formula; space group; case; method; result
Ba3SnN; No. 194; -; hybrid DFT (HSE06); theoretical band gap 0.00 eV
ZnScCrS4; No. 74; neutral chromium vacancy; DFT (r2SCAN); change of the net moment by a vacancy 5.19 μB
Li4NiFe3(PO4)4; No. 6; -; r²SCAN+U; "shear modulus 54 GPa; Young's modulus 139 GPa"
Ba2PdO3; No. 71; -; r²SCAN+rVV10; magnetic moment 0.00 μB/atom
Ba2Sn3O8; C2/m; -; hybrid DFT (HSE06); theoretical band gap 3.91 eV
Mn6Fe7; No. 2; -; DFT (r2SCAN); magnetic moment 0.00 μB/atom
Hf3BN2; No. 71; dilute limit of Ti doping; DFT (r2SCAN); "heat of solution of Ti 0.01 eV; heat of solution of Ti at saturation 0.52 eV; change of volume by one atom of Ti -3.8 Å³"
NbSeS; No. 160; -; rev-vdW-DF2; volume 20.7 Å³/atom
TbNiAs (10-11) surface; No. 187; -; RPBE; "adsorption energy of H by RPBE -0.92 eV; adsorption energy of CH3 by RPBE 0.03 eV; adsorption energy of H less that of CH3 by RPBE -0.95 eV"
ordered CaTe0.75S0.25; No. 123; -; hybrid DFT (HSE06); theoretical band gap 2.29 eV
Mg2MnF6; No. 136; -; r²SCAN+rVV10; "density 3.50 g/cm³; energy above competing phases 9 meV/atom; cohesive energy 4.92 eV/atom"
Sr2TeS; P4/mmm; -; hybrid DFT (HSE06); theoretical least direct gap 2.72 eV
Zr2Ta3Si4; No. 14; -; DFT (r2SCAN); formation energy -0.86 eV/atom
B20 CoSi; P213; -; the RPA on the volume (on r²SCAN's orbitals); volume by the RPA 10.92 Å³ per atom
LiAcBi; No. 129; -; r²SCAN+rVV10; "largest atomic moment 0.11 μB; magnetisation 0.00 T; size of the spin polarisation at Fermi level 0.00 %; lead of parallel spins over the best other order -6 meV per magnetic atom"
Gd3N2Se; P-3m1; -; DFT (r2SCAN); bulk modulus 123 GPa
silver(II) fluorosulfate; No. 14; -; r²SCAN+rVV10; theoretical band gap 0.63 eV
ordered ZnGe0.5Si0.5N2; No. 4; chromium incorporated on the zinc sublattice; the study of a defect in HSE06 (in r²SCAN's lattice); "defect's donor level by HSE06, below the conduction-band bottom 1.86 eV; defect's acceptor level by HSE06, above the valence-band top 4.06 eV; defect's deepest level by HSE06, from the nearer band edge 1.86 eV"
Gd3InO6; No. 206; -; r²SCAN+rVV10; "density 7.57 g/cm³; energy above competing phases 44 meV/atom; cohesive energy 6.53 eV/atom"
Sc5GeS5; No. 12; -; DFT (r2SCAN); "surface energy of the lowest termination of the easiest face 0.62 J/m²; work function of the lowest termination of the easiest face 3.74 eV"
Y2AlH2; No. 139; -; DFT (r2SCAN); "density 4.13 g/cm³; energy above competing phases 2 meV/atom; cohesive energy 3.97 eV/atom; states at Fermi level 0.24 per eV per atom"
η-W3Fe3C; -; -; DFT (r2SCAN); bulk modulus 250 GPa
Sc4ZrN4; No. 166; -; r²SCANh; "density 4.64 g/cm³; energy above competing phases 57 meV/atom"
AuGa; P21/m; (11-1) surface; RPBE; adsorption energy of N by RPBE 1.59 eV